Computed values

With GGA-PBEsol, we obtain for the band of the Si-O stretch of O bonded to Hf and Si (one mode per cell) at the reacting site before the step O-Hf(C5H5)(OH)2* + H2O → O-Hf(OH)3* + CpH (earlier: HfCp(NMe2)3 binds at O-H and loses NMe2 as HNMe2, then H2O replaces the grafted group's NMe2 with OH, releasing HNMe2 (twice)) on α-cristobalite SiO2(101) slab bearing 4.9 single silanols (≡Si-OH) per square nanometer of surface (computational cell 1.6 nm² in area) an average bond length for the stretching mode of 1.610 angstrom.